First-principles data

crystal & symmetry & case & method & remark & result \\
\hline
Cu2GeTe3 & Imm2 & -2.25% uniaxial strain along [001], other dimensions held & r2SCAN & - & lowest zone-centre optic mode frequency (negative when imaginary) 47.01 cm-1 \\
AlAs2B3P2 & P3m1 & -1% biaxial strain parallel to (0001) & HSE06 & without LO-TO splitting & highest Γ-point phonon frequency 767 cm-1 \\
Y-Ni-Cu compound YNi3Cu2 & P6/mmm & -0.75% biaxial strain parallel to (0001) & LDA & - & average DOS within approximately ±0.2 eV of the Fermi level 0.667 states/eV per atom \\
ordered Na0.5Li0.5O & P6_3/mmc & - & SevenNet-0 (machine-learned potential) & without LO-TO splitting & highest Γ-point phonon frequency 765 cm-1 \\
MgInAlSe4 (magnesium indium aluminum selenide) & I-4 & - & HSE06 & - & computed band gap Eg 2.83 eV \\
SrOs2O6 (strontium osmium oxide) & P-31m & +1.5% biaxial strain parallel to (0001) & PBEsol & - & computed band gap Eg 0.00 eV \\
ClO2SbSr & Cmcm & - & PBEsol & - & CBM effective mass 0.69 m₀ \\
K3RbBeSb2 (potassium rubidium beryllium antimonide) & R3m & - & r2SCAN+D3(BJ) & - & CBM effective mass 0.28 m₀ \\